Simulation summary

We ran EAM (force field) on CoPdPt2 in P4/mmm, no. 123 and found that its elastic constant C44 is 86.88 GPa, its Poisson's ratio (Hill average) is 0.382, its longitudinal speed of sound in a polycrystal is 4.498 km/s, its transverse speed of sound in a polycrystal is 1.965 km/s and its elastic Debye temperature is 275.4 K. When L12 Pd3Ti in Pm-3m, no. 221 is calculated with BLYP, the elastic constant C44 is 85.54 GPa, the Poisson's ratio (Hill average) is 0.300, the longitudinal speed of sound in a polycrystal is 5.098 km/s, the transverse speed of sound in a polycrystal is 2.722 km/s and the elastic Debye temperature is 360.0 K.